Simulation summary

1. otherwise H-terminated Si(001)-(2×1), reaction Ga(CH3)2* + H* → GaCH3* + CH4(g) (elimination from an adsorbed fragment; the group's CH3 leaves with the other site's H, and its Ga atom bonds to that site) at neighbouring atoms of two dimers in one row (Si-Ga(CH3)2 and Si-H), lateral cell size 2.36 nm²: r2SCAN+rVV10 new Ga-Si bond length in the product 2.46 Å
2. elementary step SiH2Cl2(ads) → SiH2Cl(ads) + Cl(ads) on NiSi(111) terminated by both Ni and Si, at a 1-dimethylamino-2-propoxide precoverage of 1.9 nm⁻², 1.54 nm² cell, dmap: 1-dimethylamino-2-propoxide: RPBE//rev-vdW-DF2 (remark: an adsorbed state may be short-lived; only a state on top of the layer, and a chemisorbed one may have been missed; the layer has a lower arrangement that the search missed; the barrier may be too high, as the path starts above the reactants' lowest state; only an estimate, as no saddle converged; the reactant is unbound in this method, so this means little) activation barrier relative to the adsorbed reactant 1.44 eV
3. amorphous In-Ga oxide (In:Ga = 3:1), Ga atom (bonded to 4 O; 2.56 Å from the defect) at an O vacancy (charge +2; the missing O was bonded to 2 In and 1 Ga; nearest metals Ga at 2.3 Å, In at 2.5 Å, In at 2.5 Å, Ga at 2.6 Å and In at 2.9 Å): r²SCAN (remark: not checked against measurements; a learned potential made the glass; without the cell's charged background, about 0.2 eV higher per unit of positive charge; with the core hole its sign may differ) Ga 1s BE shift (initial state only) vs. mean Ga BE of the defect-free film 0.54 eV, Ga 1s binding energy shift without final-state effects, relative to the same atom in the absence of the defect 0.53 eV
4. Ga-Zn-O in the amorphous phase (Ga:Zn at. ratio 1:1), O atom (bonded to 3 Ga at 1.86 to 2.09 Å), non-defective cell, melt-quench realization 7: LAK on r2SCAN geometries (remark: such values missed their lab check; a learned potential made the glass; the sign means little, as η is near 1) ¹⁷O quadrupole coupling C_Q (eQV_zz/h) -3.82 MHz
5. O-site Cl in amorphous In-Zn mixed oxide ([In]:[Zn] = 1:5), averaged across sites: HSE (remark: a learned potential made the glass; not checked against measurements; the sites that gave a value needn't be typical) reaction energy ΔE for V_O (charge 0) + ½Cl2 → filled site (charge +1) with EF at the conduction band minimum (negative if favourable) -2.26 eV, reaction energy ΔE for V_O (charge +2) + ½Cl2 → filled site (charge +1) with EF at the conduction band minimum (negative if favourable) -2.04 eV
6. monoclinic hafnium(IV) oxide [P2_1/c, no. 14], lutetium incorporated on the hafnium sublattice adjacent to an oxygen vacancy (Lu_Hf–V_O), charge 0, spin 1/2, on the O site with 3 Hf at a mean 2.08 Å, about C1 symmetry, nucleus: Hf with 7 O at 2.04 to 2.25 Å, 3.38 Å from the atom with the most spin: HSE (remark: hardly checked against measurements for such a metal; the orbital term is left out, and may be large; the isotropic part lacks core polarization) A_iso(¹⁷⁷Hf) 16.4 MHz, dipolar ¹⁷⁷Hf hyperfine coupling constant T (A∥ = a_iso + 2T) 0.44 MHz
7. transition state of the gas-phase protolysis TaH2Cp2(OH) + H2O → TaHCp2(OH)2 + H2, singlet pathway: ωB97X-D3(BJ) Ta-H distance (breaking bond) 1.96 Å, Ta–H Mayer BO (bond being broken) 0.49, H-O distance (breaking bond) 1.32 Å, H–O Mayer BO (bond being broken) 0.35, bond-forming Ta···O distance 2.20 Å, Mayer bond order of the forming Ta-O bond 0.55
8. reaction SiH2Cl2* → SiH2Cl* + Cl* on Si-terminated IrSi(011) (axes b < a < c) precovered with 5.1 F per nm², lateral cell area: 1.57 nm²: optB88-vdW//rev-vdW-DF2 (remark: the same calculation in rev-vdW-DF2 missed its lab check on clean surfaces' barriers; any barrier to entering the layer is left out; only an estimate, as no saddle converged) energy of the activated complex relative to the reactant in the gas phase 0.10 eV
9. Aurivillius-phase SrBi2Ta2O9 [Cmc21], interstitial N, in the growth that favours it most, with chemical potentials relative to the elements of -1.03 eV for N: r2SCAN with HSE06 band edges (remark: a lower state may be missing; not checked against measurements) formation energy at the VBM for charge state -3 12.87 eV, formation energy ΔEf with the Fermi level at the center of the bandgap 3.70 eV
10. perovskite-type BaZrO3 with 1 W on the Zr sublattice and 1 vacancy on the Ba sublattice per 8 formula units, most favorable arrangement found, cell and ions relaxed, space group R3m, referred to pseudo-cubic axes a ≤ b ≤ c: GGA-PBEsol (remark: the same calculation in PBEsol on the r2SCAN+rVV10 structure missed its lab check) a-axis high-frequency permittivity ε∞ 5.00, ε∞ along b 5.00, ε∞ (E ∥ c) 5.00
11. interstitial H in amorphous Ga-Zn-O with an Ga/Zn atomic ratio of 1/5, number of atoms: 150, sample index: 2, Fermi level: CBM, reference: ½H2: HSE06 (relaxed in HSE06) (remark: a learned potential made the glass; not checked against measurements; includes a lasting rearrangement of the glass) formation energy of a hydroxyl with two nearby trapped electrons at the most stable site in charge state -1 -0.10 eV
12. zinc-blende ZnTe, oxygen incorporated on the tellurium sublattice (O_Te), neutral, O relaxed off-center, defect concentration 1 × 10²⁰ cm⁻³: PBEsol (partly with r2SCAN force constants) + T-matrix and Boltzmann transport (remark: the same calculation in r2SCAN missed its lab check) lattice contribution to thermal conductivity at 300 K including boundary scattering with Lb = 20 nm 2.13 W/m-K, lattice contribution to thermal conductivity at 300 K including boundary scattering with Lb = 100 nm 3.65 W/m-K, lattice contribution to thermal conductivity at 300 K including boundary scattering with Lb = 1000 nm 5.68 W/m-K
13. splitting of surface-bound CCHCHCHCHC into 2 surface-bound CHCHC fragments on silicon-terminated Mo5Si3(110): r2SCAN+rVV10//rev-vdW-DF2 (remark: the same calculation in rev-vdW-DF2 missed its lab check) activation barrier relative to the adsorbed reactant 1.74 eV
14. added Pt atom in a-TiB2, inserted into the largest voids, then relaxed, average over sites: RPBE on r2SCAN geometries (remark: the same calculation in r2SCAN missed its lab check; a learned potential made the glass; the glass settled further at some sites; an estimate, as the glass settled further at some sites; single hops understate the barrier to diffusion) insertion energy at the transition state of the easiest hop, with respect to bulk Pt 1.41 eV
15. added V atom in a-Ta50N32O18, inserted into the largest voids, then relaxed, average over sites: r²SCAN (remark: a learned potential made the glass) net Bader charge on V at the saddle point of the lowest-barrier jump 1.37 e, V Bader volume in the transition state for the lowest-barrier migration hop 10.4 Å3, local magnetic moment of V at the transition state of the lowest-barrier jump 1.70 Bohr magnetons, nearest-neighbor distance of V at the saddle point of the lowest-barrier hop 1.95 Å
16. amorphous HfO2 on amorphous SiO2, interstitial H (charge -1; 2.9 Å into the amorphous HfO2 from the interface; nearest its centre are H at 0.0 Å, Hf at 1.9 Å and Hf at 2.1 Å) in a stack: PBEsol on HSE06 geometries (remark: atoms' shifts narrowly missed their lab check; one small model of the interface; includes a wider rearrangement of the stack) defect-induced initial-state O 1s CLS of a single atom at 3.4 Å from the centre of the defect 0.03 eV, defect-induced initial-state Hf 4f CLS of a single atom at 3.4 Å from the centre of the defect -0.35 eV, defect-induced O 1s XPS binding energy shift in the initial-state approximation for the one atom of the lower-valued of 2 types located 3.6 Å from the center of the defect -0.39 eV, initial-state O 1s core-level shift (CLS) in binding energy due to the defect for a single atom at 3.6 Å from its centre (higher in value of 2 inequivalent sites there) -0.19 eV
17. hydroxylated rutile SnO2(110) slab, 4.7 terminal OH and 4.7 μ-OH per nm², surface Sn atom (bonded to 5 O, and to O of the adsorbate; 1.9 Å below the adsorbate-free surface's top heavy atom) beside the adsorbed product of the step OH* + HCOOH → O2CH* + H2O, surface coverage 0.78 nm⁻²: HSE06 ΔSCF on r2SCAN+rVV10 geometries (remark: its lab check passed, but had no case like this; its calibration, in a metal, may not carry over; the product may have lower forms) Sn 3d5/2 core ionization energy (relative to the vacuum level of the surface with no adsorbate, calibrated using one experimental peak) 492.56 eV
18. 4H-carborundum, magnesium incorporated on the silicon sublattice adjacent to a silicon-on-carbon antisite defect (Mg_Si–Si_C), quasi-cubic (k) C and Si sites, total magnetic moment 1 μ_B for q = +1 and 0 μ_B for q = 0, metastable configuration for q = +1: DD-r2SCAN (remark: one charge is never the lowest (negative U)) mass-weighted displacement ΔQ between charge states +1 and 0 0.83 amu^½ Å, max. atomic displacement, +1/0 0.11 Å
19. In-Ga-O in the amorphous phase (In:Ga at. ratio 1:5), O atom (bonded to 1 In and 2 Ga; to 1 In and 3 Ga without the defect; 2.70 Å from the defect) at an O vacancy holding two H (charge 0; as two H on metals; the missing O was bonded to 3 Ga; nearest metals Ga at 2.0 Å, Ga at 2.1 Å, Ga at 2.5 Å, Ga at 3.4 Å and In at 3.5 Å): LAK on r2SCAN geometries (remark: such values missed their lab check; a learned potential made the glass) ¹⁷O quadrupole coupling C_Q (eQV_zz/h) 5.73 MHz
20. amorphous In-Ga-Zn oxide (In:Ga:Zn = 3:1:1), In atom (bonded to 6 O; 3.77 Å from the defect) at interstitial H (charge -1; as H on metal; nearest metals Zn at 1.7 Å, In at 1.8 Å, Zn at 2.8 Å, Ga at 3.1 Å and In at 3.2 Å): HSE06 on r2SCAN geometries (remark: such values missed their lab check, which had only other elements; a learned potential made the glass; usually not the lowest form at this charge) quadrupole coupling constant C_Q of ¹¹⁵In -131 MHz
21. bixbyite diindium trioxide, zinc incorporated on the indium sublattice adjacent to an indium vacancy (Zn_In–V_In), on In bonded to 6 O at 2.18 Å on average and In bonded to 6 O at 2.19 Å on average, magnetization 3 μB per cell at charge +1 and 2 μB per cell at charge 0: HISS + one-dimensional multiphonon theory with HSE06 coupling (remark: the same atoms are lower as another defect; the spin is unsure; other routes probably dominate; depends on where the coupling is taken; such values missed their lab check badly, and real capture can be far faster) σn(T = 300 K) for direct multiphonon capture of an electron at a defect of charge +1 9.4e-17 cm²
22. an O vacancy with added N near the interface of SiO2 on the polar faces of 4H-SiC, 0.9 Å into the amorphous SiO2 from interface 1, the Si face, (0001), of 4H-SiC against SiO2: r²SCAN (remark: one site in one model; the same calculation in HSE06 missed its lab check) Et − Ev (0/-1), 4H-SiC 0.70 eV
23. Ti(0001) with 3.4 I per nm² on its terrace, etch step *TiI2 + *I → TiI3(g) (the Ti is an adatom, and takes I from the terrace), 1.19 nm² cell: RPBE//r2SCAN+rVV10 (remark: not checked against measurements; its electronic state is in doubt; r2SCAN+rVV10's magnetism here may be an artefact; the open-shell product is less sure; the saddle may be that of another motion) overall activation energy with desorption included, taken as the largest climb from any state to a later one 3.63 eV
24. wurtzite-phase AlN (0001) layer between two grounded Ti-terminated TiN (111) contacts, 8 cation planes thick, rock-salt TiN strained to fit the film, abrupt single-domain model, with 1/3 N removed for each outermost cation at its top interface, polarized away from the top interface: TASK on r2SCAN+rVV10 geometries (remark: not checked against measurements; sensitive to spin in the reference capacitor) shift in the top-electrode electron injection barrier, referenced to the stoichiometric interface -0.91 eV
25. amorphous InGaZnO_x (In/Ga/Zn molar ratio 1/1/4), O atom (neighbours Ga at 1.87 Å (which has 5 O), Zn at 2.02 Å (4 O), Ga at 2.10 Å (5 O), In at 2.25 Å (5 O)), non-defective cell, melt-quench realization 6: LAK ΔSCF on r2SCAN geometries (remark: not checked against measurements; a learned potential made the glass) EB(O 1s) − ⟨EB(O 1s, defect-free film)⟩ -0.14 eV
26. Y-substituted GaN (P63mc, Ga-site dopant fraction 1.39%, dopant density 6.1×10²⁰ cm⁻³), neutral dopants on a regular lattice, r2SCAN cell of the dopant-free crystal, SOC off: LAK on r2SCAN geometries (remark: not checked against measurements) calculated host bandgap before doping 2.699 eV, calculated energy gap between the highest occupied and lowest unoccupied bands of the doped cell on the k-point mesh 2.743 eV
27. clean rutile TiO2 (110) surface, ordered monolayer of the carboxylic acid C7H6O2 (R-COOH → RCOO* + H*, R = phenyl, H* on a surface anion): r2SCAN+rVV10 on rev-vdW-DF2 geometries (remark: this kind of calculation missed its lab check; sensitive to the slab's thickness; at one density or more, not every molecule is bonded to the surface; at one density or more, protons moved, so the layer isn't quite the equation's product) packing density with the lowest energy per molecule among 2.61, 3.49 and 5.23 2.61 molecules/nm²
28. added Au atom in a-Ru50Ti50, inserted into the largest voids, then relaxed, average over sites: r²SCAN (remark: this method missed its lab check; a learned potential made the glass; other atoms move most in some hops; single hops understate the barrier to diffusion) Em of the easiest single hop 1.18 eV
29. C-type yttrium sesquioxide, calcium incorporated on the yttrium sublattice adjacent to germanium incorporated on the yttrium sublattice (Ca_Y–Ge_Y), charge +2, spin 1, on the Y site with 6 O at a mean 2.28 Å and the Y site with 6 O at a mean 2.28 Å, about C1 symmetry, nucleus: Ge with 4 O at 1.78 to 1.80 Å, part of the defect, 2.91 Å from the atom with the most spin: PBEsol on HSE06 geometries ⁷³Ge NQCC (eQV_zz/h) 11.9 MHz, spin-up minus spin-down electron count in the atom's Voronoi cell -0.005 electrons
30. polar orthorhombic (Pca21) HfO2 with Ba on 3.12% of the cation sites and W on 3.12% of the cation sites, no applied stress, one quasirandom Hf30BaWO64 supercell, lowest-energy route found for polarity inversion of 32 f.u., path unconstrained: HSE06 on r2SCAN+rVV10 geometries calculated energy gap (at the transition state) 4.32 eV
31. gas-phase dissociative electron attachment e⁻ + Zr(GeH3)(NMe2)3 → Zr(NMe2)3 + GeH3⁻: PBE0-D3(BJ)//ωB97X-D3(BJ) (remark: not checked against measurements) 0 K thermochemical limit for the reaction 1.31 eV
32. bilayer of GaSe-type GaInS2 (S-Ga-In-S from the bottom) on SnS2 sliding from AbC AccA to AbC BaaB stacking, site order bottom to top, uppercase = anion, coherently strained layers: DFT-LDA (remark: not checked against measurements; the LDA lacks long-range dispersion) interlayer binding energy (in AbC AccA stacking) 9.79 meV/Å²